DFT results

- Pb2LaTaO6 (space group R-3): DFT (PBE) mass density 8.656 g/cm3, mean nearest-neighbor separation 2.175 Å, unit cell dimension a 6.222 Å, c-axis length 14.25 Å, Pb-site bond length averaged over the 3 nearest neighbours 2.593 Å
- CdZnSi2O6 (space group R3): DFT (PBEsol) mass density 5.609 g/cm3, mean nearest-neighbor separation 1.839 Å, unit cell dimension a 4.832 Å, c-axis length 14.49 Å, Si-site bond length averaged over the 6 nearest neighbours 1.804 Å